Computed values

Crystal	System	Functional	Result
gaseous PF3	name: phosphorus trifluoride	ωB97X-D3(BJ)	P–F distance (center to ligand) 1.576 Å; angle F-P-F 98 deg
gaseous PFBr2⁺	doublet, cation of: dibromofluorophosphine	ωB97X-D3(BJ)	P–F distance 1.534 Å; P–Br distance (center to ligand) 2.099 Å; angle Br-P-Br 115 deg; smallest bromine–phosphorus–fluorine angle 108 deg; largest bromine–phosphorus–fluorine bond angle 109 deg
third transition state in the aqueous cleavage of the P-F bond of [PH(O)2-F]⁻ by acid hydrolysis with H3O⁺	3 further explicit waters, etchant at 1 mol/L, associative path; at this point: P-F breaks and 2 H transfers	B3LYP-D4/C-PCM	P–F_LG distance (LG: leaving group) 2.082 Å; absolute value of the imaginary frequency 137 1/cm
gaseous PFCl2	-	PBE0-D3(BJ)	r(P-F) between the central atom and the ligand 1.582 Å; r(P-Cl) between the central atom and the ligand 2.045 Å; IAO atomic charge at the P center 0.99 e; QTAIM atomic charge q(P) at the central atom 1.94 e
gaseous PFCl⁻	singlet, anion of: chlorofluorophosphorus	ωB97X-D3(BJ)	P–F distance 1.678 Å; P–Cl distance 2.163 Å; bond angle ∠(Cl–P–F) 97 deg